Calculated properties

## diamond-cubic Ge (Fd-3m), Pt on Ge's site, with the pure elements as reservoirs
r2SCAN with HSE06 band edges results
remark: an unsure finite-size correction; not checked against measurements
midgap formation energy: 0.35 eV
defect charge state q (E_F at midgap): 0.00 e

## α-quartz SiO₂ (#154), Auᵢ defect, chemical potentials referenced to the elemental phases
rev-vdW-DF2 with HSE06 band edges results
remark: a lower state may be missing; not checked against measurements
midgap formation energy: 4.00 eV
defect charge state q (E_F at midgap): 1 e